DFT results

w-AlN, scandium-vacancy pair (Sc(Al)–Va(N)), charge +2, spin 1/2, about Cs symmetry, nucleus: Al with 3 N at 1.82 to 1.84 Å, 3.43 Å from the atom with the most spin
functional: HSE06 hybrid DFT
²⁷Al nuclear quadrupole coupling constant (NQCC): 25.8 MHz
asymmetry of the EFG tensor: 0.11
atomic spin population (Voronoi partitioning): 0.059 electrons
s-orbital spin population in the atom's PAW sphere: -0.001 electrons
PAW-sphere p spin population of the atom: 0.002 electrons
integrated d spin density inside the atomic PAW sphere: 0.003 electrons